zinc-blende GaP [F-43m], Hf on Ga's site, charge 0, spin 1/2, about D2 symmetry, nucleus: P with 4 Ga at 2.35 to 2.36 Å, 5.97 Å from the atom with the most spin, mean of 4 alike | r2SCAN on HSE06 geometries (remark: the isotropic part lacks core polarization) | isotropic hfcc a(³¹P): 4.03 MHz | anisotropic part of the ³¹P hyperfine tensor, (A∥ − a_iso)/2: 0.49 MHz